Calculated properties

| crystal | space group | method | computed bandgap [eV] |
|---|---|---|---|
| Bi3Ga5O12 | Ia-3d | HSE06 hybrid DFT | 4.4 |
| CuIn2AsTe2 | I-4m2 | HSE06 hybrid DFT | 0.6 |
| Ga2GeO5 | Pnnm | DD-r²SCANH with spin-orbit coupling | 6.2 |
| Li2ZnGeO4 | Pc | HSE06 hybrid DFT | 5.1 |
| La2Sc2O5 | Imma | r²SCAN+rVV10 | 0.0 |
| Ba2Nb2O7 | Cmcm | HSE06 hybrid DFT | 3.9 |
| Ca2Pt3O8 | C2/m | HSE06 hybrid DFT | 3.2 |
| Zr3SnO8 | P-43m | G0W0 with spin-orbit coupling | 6.1 |
| CdGa4Sb4Se | R3m | HSE06 hybrid DFT | 0.7 |
| ZrRhP | Pnma | r2SCAN meta-GGA | 0.0 |
| Sc5O2 | C2/c | r2SCAN meta-GGA | 0.0 |
| Ca2HgSe3 | Cc | r²SCAN+rVV10 | 2.0 |